compound & space group & method & wire-grid extinction ratio at 365 nm [dB] & wire-grid transmittance at 365 nm [%] \\
\hline
MoNbGeSi3 & P4mm & Meep, on r2SCAN & 55.0 & 57 \\